With r²SCAN+rVV10, we obtain for SnH2F4 in Cc a CB effective mass mn* within the layers of 1.6 m₀, a me* (DOS) of 3.4 m₀, a NC (300 K) of 1.6e+20 cm⁻³, a splitting between the lowest and second-lowest conduction bands of 0.08 eV, a valence-band hole effective mass of 3.9 m₀ and an effective hole mass in the layer plane of 3.3 m₀.

Calculations on Mg₃Si₄O₁₂ in Cc, monoclinic with r²SCAN+rVV10 yield a CB effective mass mn* within the layers of 5.5 m₀, a me* (DOS) of 4.9 m₀, a NC (300 K) of 2.7e+20 cm⁻³, a splitting between the lowest and second-lowest conduction bands of 0.00 eV, a hole DOS mass mdh of 26 m₀ and an effective density of states for holes at room temperature of 3.4e+21 cm⁻³.